DFT results

formula, symmetry, theory, remark, calculated band gap [eV]
rhombohedral CsRb2Ag3Sb2, R-3m, HSE06, -, 1.7
hexagonal FeCoP, P-62m, HSE06, -, 0.0
MgNi4In8, I4/mmm, r2SCAN, -, 0.0
trigonal SmYGeI2, P3m1, HSE06, 4f levels left out, 0.5
TlSbO2, C2/c, HSE06, -, 1.8
orthorhombic LiTl2VO4, Cmc2_1, r2SCAN, -, 3.5
monoclinic La6P3Se2S, C2/m, r²SCAN+rVV10, -, 0.0
monoclinic CuAuSe3S, P2_1/m, HSE06, -, 0.5